Simulation summary

Q: What does HSE06 hybrid DFT give for vanadium (V, which isn't a vacancy) on Si's site next to interstitial F in 4H-SiC (P63mc) (in its lowest form at each charge) (remark: not checked against measurements)?
A: The ε(-1/-2) − E_VBM at ΔV/V = -1.5% (hydrostatic) is 2.419 eV, the ε(-1/-2) − E_VBM at ΔV/V = +1.5% (hydrostatic) is 2.316 eV, the defect level E(-1/-2) − E_v, (001) biaxial strain of -2% is 2.394 eV, the defect level E(-1/-2) − E_v, (001) biaxial strain of +2% is 2.171 eV, the (-1/-2) charge transition level above the VBM at -1% strain under uniaxial stress along [100], most favorable defect orientation is 2.330 eV and the (-1/-2) charge transition level above the VBM at +1% strain under uniaxial stress along [100], most favorable defect orientation is 2.315 eV.

Q: What does HSE06 hybrid DFT give for Zn substituting for Al complexed with Zr substituting for Al in 2H-aluminium nitride (in its lowest form at each charge) (remark: not checked against measurements)?
A: The ε(+1/0) − E_VBM at ΔV/V = -1.5% (hydrostatic) is 0.400 eV, the ε(+1/0) − E_VBM at ΔV/V = +1.5% (hydrostatic) is 0.413 eV, the defect level E(+1/0) − E_v, (001) biaxial strain of -2% is 0.465 eV, the defect level E(+1/0) − E_v, (001) biaxial strain of +2% is 0.329 eV, the (+1/0) charge transition level above the VBM at -1% strain under uniaxial stress along [100], most favorable defect orientation is 0.419 eV and the (+1/0) charge transition level above the VBM at +1% strain under uniaxial stress along [100], most favorable defect orientation is 0.390 eV.